According to linear response in r2SCAN, Pa2AlC2 [I4/mmm] has an e-ph coupling parameter λ from the r²SCAN meta-GGA of 0.26.